Simulation summary

La₃PtTe₂ (I4/mmm), (100) face, 8.9 Å film by rev-vdW-DF2 → WF 3.28 eV
Ca₄La₂As₃O₂ (I4/mmm), (101) face, 8.9 Å film by LDA → WF 2.28 eV
YIr₂P₂, thin (100)-oriented layer, about 8 Å thick (on the ordered crystal's own axes), with Co for the outermost Ir by HISS → WF 4.32 eV
Ti₃CuZn₂ (P4/mmm), (110) face, 7.8 Å film by r2SCAN+D3(BJ) → WF 4.01 eV
CoPt₂Ni (Pmm2), (110) face, 4.3 Å film by HSE06 → WF 5.07 eV
ordered InP₀.₅Sb₀.₅ (P2₁/m), (010) face, 11.0 Å film by LDA → WF 4.46 eV
Fe₂PtPd (P4/mmm), (110) face, 9.5 Å film by HSE06 (remark: doubtful: the run may have ended in a false, metastable or unconverged electronic or spin state) → WF 4.59 eV
ordered CdSe₀.₅Te₀.₅ (P4/nmm), (100) face, 6.2 Å film by GGA-PBEsol → WF 4.87 eV